DFT results

Compound, Symmetry, Case, Functional, Workfunction [eV]
(001) PtCu2Al2 surface, C2/m, 13.4 Å film, PBE, 3.79